## (111)-oriented cubic Co3Ni surface (space group Pm-3m), film 6.0 angstroms in thickness
rev-vdW-DF2 results
net spin moment: 1.42 μB per atom

## Mg3RhPt2 (space group P-3m1), (10-10) surface, 11.4 Å film
r²SCAN results
mean nearest-neighbour (NN) spacing: 2.631 Å
distance between the top and bottom atomic planes of the slab: 10.31 Å
shortest interatomic distance: 2.506 Å

## tetragonal MgAu6 (space group P4/mmm)
r²SCAN results
electronic density of states near the Fermi level (within about 0.4 eV): 0.267 states/eV per atom

## rhombohedral Ti8C5 (space group R-3m), S on the C site (SC) (site 3 of 3), 1 out of 10
GGA-PBEsol results
remark: doubtful: the average over energy may be far from the value at the Fermi level itself, and can even change the other way
electronic density of states near the Fermi level (within about 0.4 eV): 0.500 states/eV per atom

## (100)-oriented orthorhombic Cu5In surface (space group Cmmm), film 5.7 angstroms in thickness
EV93 results
electronic density of states near the Fermi level (within about 0.2 eV): 0.341 states/eV per atom

## (010)-oriented orthorhombic Nb2WTiO8 surface (space group Cmmm), film 10.3 angstroms in thickness
r²SCAN results
mean nearest-neighbour (NN) spacing: 1.933 Å
distance between the top and bottom atomic planes of the slab: 9.460 Å
shortest interatomic distance: 1.803 Å

## RbCuC2 (space group P42/mmc), K substituting for Rb, 1 in 8
N12 results
remark: doubtful: it includes the strain energy of another functional's geometry
ΔE_sub: 0.04 eV

## tetragonal Zr2Ni2GeSb (space group I-42d)
GGA-PBEsol results
enthalpy of formation: -0.76 eV atom⁻¹

## trigonal Sr6IrPt (space group P-31c), neutral missing Sr atom (VSr), 32-atom simulation cell, with respect to the elemental phases
r²SCAN results
energy of formation: 2.29 eV

## orthorhombic Cu2CdSnS2Se2 (space group Fmm2)
optB86b-vdW results
computed maximum bandgap in the neighbourhood of the Fermi energy: 0.255 eV
computed HOMO-LUMO energy gap ΔE_HL: 0.038 eV

## monoclinic VTeI (space group P21/m)
PET-OMat-S+D3(BJ) (machine-learned potential) results
enthalpy of formation: -0.50 eV atom⁻¹

## Cs4RuO4 (space group I4/m), (001) surface, 5.9 Å film
HSE results
remark: not the ground state
computed band gap: 2.00 eV

## triclinic RbK3Cl8 (space group P1)
GW (G0W0@r2SCAN) results
computed band gap: 5.39 eV

## (001)-oriented orthorhombic Sc6Ag5Sn surface (space group Immm), film 7.2 angstroms in thickness
rev-vdW-DF2 results
remark: doubtful: it includes the strain energy of another functional's geometry
specific surface energy: 1.35 J/m^2

## rhombohedral TiMoC (space group R3m), N on the C site (NC) (site 2 of 2), 1 out of 8
GGA-PBEsol results
ΔE_sub: -1.43 eV

## monoclinic Ni2CuAl3 (space group P21/m)
HISS results
electronic density of states near the Fermi level (within about 0.4 eV): 0.203 states/eV per atom

## orthorhombic Cu2SiS3 (space group Fdd2), I on the S site (IS) (site 3 of 3), 1 out of 12
GGA-PBEsol results
ΔE_sub: 1.98 eV

## Ti4N3 (space group I4/mmm), C substituting for N (site 2 of 2), 16.7% C
AM05 results
electronic density of states near the Fermi level (within about 0.4 eV): 0.543 states/eV per atom

## Cd3Zn2S5, (100) slab, roughly 8 Å in thickness, a {110} face of the cubic parent, outermost sulfur substituted with selenium
r²SCAN results
ionization potential: 5.91 eV

## (11-20)-oriented rhombohedral AgZn2Ga surface (space group R3m), film 4.4 angstroms in thickness
GGA-PBEsol results
vacuum work function: 4.37 eV

## hexagonal Ti2CoGa3 (space group P63/mmc)
DFT-LDA results
net spin moment: 0.24 μB per atom

## (100)-oriented tetragonal Ag2AlBSe4 surface (space group I-4), film 11.5 angstroms in thickness
mBEEF results
computed direct band gap: 1.170 eV

## Cu3Si (space group Pmmn), Ni substituting for Cu (site 1 of 2), 1 in 24
r²SCAN results
ΔE_sub: -0.51 eV

## hexagonal SrIn2N2 (space group P63/mmc)
r²SCAN results
m_e*: 0.10 mₑ

## tetragonal Cs2AgPbBr5Cl (space group I4mm)
HSE results
average volume per atom: 35.4 Å³ per atom

## monoclinic As2Se3 (space group C2/m), Te on the As site (TeAs) (3-fold site), with 12.5% tellurium
r2SCAN+rVV10 results
a-axis lattice constant: 13.66 Å
b-axis length: 3.865 Å
c lattice constant: 9.506 Å
mean dopant–neighbour distance over the 3 closest atoms: 2.638 Å
atomic volume change ΔΩ/Ω_0: 3.509 %

## GaAlPAs (space group P3m1), (11-20) surface, 5.9 Å film
HSE results
specific surface energy: 0.79 J/m^2

## Ta4Pt2CoNiCu4Al4 (space group I-42m)
r²SCAN results
remark: doubtful: the k-mesh, or the interpolation on it, may be too coarse
a-axis lattice constant: 6.044 Å
c lattice constant: 12.39 Å

## trigonal Ti2N (space group P-3m1), neutral missing N atom (VN), calculated in a cell of 27 atoms
HSE results
electronic density of states near the Fermi level (within about 0.4 eV): 0.556 states/eV per atom

## (110)-oriented monoclinic ZrTaC surface (space group C2/m), film 9.1 angstroms in thickness
SG4 results
electronic density of states near the Fermi level (within about 0.2 eV): 0.742 states/eV per atom

## beta-InSe, Al on the In site (AlIn), 1 out of 16
r2SCAN+rVV10 results
ΔE_sub: -0.34 eV

## monoclinic ScIn2Hf4N7 (space group C2/m), Ge on the In site (GeIn), 1 out of 4
r²SCAN results
a-axis lattice constant: 14.07 Å
b-axis length: 3.214 Å
c lattice constant: 7.944 Å
mean dopant–neighbour distance over the 6 closest atoms: 2.381 Å
atomic volume change ΔΩ/Ω_0: 0.335 %